Computed values

Within r2SCAN, a free-standing 2D crystal of TlCdF2Br (P4mm) (3 layers) (remark: doubtful) is found to have a workfunction of 2.31 eV. ZrIrAs(10-10) surface (P-62m) (17.0 Å film) was studied in r2SCAN, where its workfunction equals 3.64 eV. TiIrCuAl(110) surface (F-43m) (6.4 Å film) was studied in r2SCAN, where its workfunction equals 4.36 eV. Within PBEsol, HfIr5Al4(110) surface (P4/mmm) (4.2 Å film) is found to have a workfunction of 4.81 eV. SrCa2Ga2(100) surface (I4/mmm) (12.1 Å film) was studied in r2SCAN+SOC, where its workfunction equals 2.79 eV. Within PBEsol, LaAu2ZnAl2(11-20) surface (P-3m1) (8.8 Å film) is found to have a workfunction of 4.04 eV. Within LDA, the (010) surface of CuInGa3 (P21/m) (3.9 Å film) is found to have a workfunction of 4.45 eV. Within LDA, Nb2Co2GaSb(110) surface (I-42d) (4.1 Å film) is found to have a workfunction of 4.20 eV.